Calculated properties

- BH(ads) → B(ads) + H(ads) on Rh(111) at 13.9 nm⁻² F precoverage, in-plane cell area 1.01 nm²: optB88-vdW//rev-vdW-DF2 (remark: the same calculation in rev-vdW-DF2 missed its lab check on clean surfaces' barriers; an adsorbed state may be short-lived; only an estimate, as no saddle converged) activation barrier from the adsorbed reactant 2.07 eV
- the reaction Al(CH3CH(CH2)CH3)3I* → Al(CH3CH(CH2)CH3)3* + I* on Al-terminated Al3Ta(110): optB88-vdW//rev-vdW-DF2 (remark: the same calculation in rev-vdW-DF2 missed its lab check; only an estimate, as no saddle converged) activation barrier from the adsorbed reactant 0.38 eV
- CH3CH2CH2(ads) → CH3CH2CH(ads) + H(ads) on Si-terminated IrSi(011) (axes b < a < c): optB88-vdW//rev-vdW-DF2 (remark: the same calculation in rev-vdW-DF2 missed its lab check) activation barrier from the adsorbed reactant 1.09 eV
- Al(CH3)2ClI(ads) → Al(CH3)ClI(ads) + CH3(ads) on Al-terminated theta-CuAl2(001): optB88-vdW//rev-vdW-DF2 (remark: the same calculation in rev-vdW-DF2 missed its lab check) activation barrier from the adsorbed reactant 0.22 eV